First-principles data

* NiBe7C2 [I4/mmm, #139], spin-unpolarized: r2SCAN meta-GGA V/N 7.5 Å³/atom